Simulation summary

formula; symmetry; method; result
CrN(100) covered by K₃As(101̄1); -; r2SCAN+rVV10; "ideal work of separation 0.465 J/m^2; smallest cross-interface atomic separation 2.84 Å; interface dipole (ID) -1.56 eV"
lead oxide Pb₂O₃; P2₁/c; HSE06 with spin-orbit coupling where it matters, at 300 K; density of states effective mass for electrons mde with the HSE06 hybrid functional 2.27 mₑ
hexagonal GaN(112̄0) on MoO₃(100); -; r2SCAN+rVV10 with HSE06 band edges; "VBO (GaN relative to MoO₃) 2.33 eV; CBO (GaN relative to MoO₃) 2.32 eV"
NaCl(110) on Bi₂Se₃O₁₀(110), coincidence cell 2; -; r2SCAN+rVV10 with HSE06 band edges; "VBO (NaCl relative to Bi₂Se₃O₁₀) 0.579 eV; CBO (NaCl relative to Bi₂Se₃O₁₀) 2.57 eV"